Calculated properties

tetragonal Nb3B2(110) on fcc Cu(111), fit 3 was studied in r²SCAN+rVV10, where its work of separation equals 3.83 J/m², its shortest distance across equals 2.56 Å and its contact potential equals -0.144 eV.

Within r²SCAN+rVV10, hexagonal CrSb(10-11) on cubic TlBr(110), fit 2 (remark: this method failed a lab check: work of separation) is found to have a work of separation of 1.04 J/m².